Formula  Symmetry  Theory  Density of states within about 0.2 eV of the Fermi level [states/eV per atom]  Mean Fermi velocity [10⁵ m/s]
hexagonal ZnTe (zinc telluride)  P6₃/mmc, No. 194  DFT (PBEsol)  0.278  5.727